DFT results

According to HSE, the (0 0 1) surface plane of MnNiGe (space group Pnma) (7.0 Å slab) has a DOS near EF (about ±0.2 eV) of 0.441 states/eV per atom, a spin polarization near the Fermi level of -26.17 % and a maximum site-projected spin moment of 4.135 Bohr magnetons. According to r²SCAN, the (1 0 1) surface plane of Ru2Al3 (space group I4/mmm) (12.0 Å slab) has a DOS near EF (about ±0.2 eV) of 0.342 states/eV per atom. At the SOGGA level, CaRh2GaSi (space group P4/nmm) shows a DOS near EF (about ±0.2 eV) of 0.355 states/eV per atom. According to v2-sregTM, the (1 0 0) surface plane of Sr3Al2SnGe (space group Imm2) (6.5 Å slab) has a DOS near EF (about ±0.2 eV) of 0.638 states/eV per atom. At the r²SCAN+SOC level, the (110) surface of Ti3MoSi4 (space group Cmc21) (11.7 Å film) shows a DOS near EF (about ±0.2 eV) of 0.624 states/eV per atom. According to r²SCAN+D3(BJ), the (10-10) surface plane of Au3CuIn2Sn6 (space group P-3m1) (11.4 Å slab) has a DOS near EF (about ±0.2 eV) of 0.383 states/eV per atom. According to r²SCAN, the (1 0 0) surface plane of Ag4In5 (space group C2/m) (5.0 Å slab) has a DOS near EF (about ±0.2 eV) of 0.428 states/eV per atom. At the r²SCAN level, the (10-11) surface plane of TiMo2 (space group P-3m1) (8.9 Å slab) shows a DOS near EF (about ±0.2 eV) of 1.174 states/eV per atom. At the r²SCAN level, the (0 1 0) surface plane of ordered BaSn0.5Ge0.5 (space group Amm2) (7.7 Å slab) shows a DOS near EF (about ±0.2 eV) of 0.905 states/eV per atom. According to HSE, the (10-11) surface plane of Y4Ru2Ag (space group R-3m) (8.2 Å slab) has a DOS near EF (about ±0.2 eV) of 0.568 states/eV per atom. At the r²SCAN level, Ba2ScO4 (space group I4/mmm) shows a DOS near EF (about ±0.2 eV) of 1.151 states/eV per atom. At the r²SCAN+rVV10 level, the (0 0 1) surface plane of CaNi4Sn6 (space group I-42m) (9.4 Å slab) shows a DOS near EF (about ±0.2 eV) of 0.454 states/eV per atom. At the HSE12 level, a (11-20) film of LaY4Al2 (about 8 Å thick (on the ordered crystal's own axes), with In for the outermost Al) shows a DOS near EF (about ±0.2 eV) of 0.733 states/eV per atom. According to GAM, the (1 0 0) surface plane of LaPtAuAl2 (space group P4/nmm) (6.6 Å slab) has a DOS near EF (about ±0.2 eV) of 0.855 states/eV per atom. At the r²SCAN level, the (1 1 0) surface plane of TiNbPdZn (space group P4mm) (7.9 Å slab) shows a DOS near EF (about ±0.2 eV) of 0.717 states/eV per atom. According to optPBE-vdW, the (1 1 0) surface plane of MnAu2Zn (space group Fm-3m) (4.4 Å slab) has a DOS near EF (about ±0.2 eV) of 0.529 states/eV per atom and a maximum site-projected spin moment of 4.079 Bohr magnetons. At the GGA-PBEsol level, a (110) film of TiTe4 (about 14 Å thick, with Se for the outermost Te) shows a DOS near EF (about ±0.2 eV) of 0.333 states/eV per atom. According to HSE, the (100) surface of LaPd7As2 (space group I4/mmm) (8.3 Å film) has a DOS near EF (about ±0.2 eV) of 0.309 states/eV per atom. According to r²SCAN, Ti2Nb5Mo (space group I4/mmm) has a DOS near EF (about ±0.2 eV) of 1.464 states/eV per atom. According to rVV10, a two-dimensional (2D) nanosheet of ordered Hf0.5Zr0.5STe (space group C2/m) (2 ML) has a DOS near EF (about ±0.2 eV) of 0.149 states/eV per atom. At the HSE level, the (1 0 0) surface plane of marcasite-type RuN2 (10.2 Å slab) shows a DOS near EF (about ±0.2 eV) of 0.291 states/eV per atom. At the HSE level, the (0001) surface plane of Fe2Co2Ge (space group R-3m) (4.1 Å slab) shows a DOS near EF (about ±0.2 eV) of 0.439 states/eV per atom, a spin polarization near the Fermi level of -52.71 % and a maximum site-projected spin moment of 3.371 Bohr magnetons. At the rev-vdW-DF2 level, a sheet of CdSnSeTe (space group R3m) (2 layers) shows a DOS near EF (about ±0.2 eV) of 0.155 states/eV per atom. According to LDA, the (10-10) surface plane of CaLa2Te3 (space group P-3m1) (3.9 Å slab) has a DOS near EF (about ±0.2 eV) of 1.159 states/eV per atom.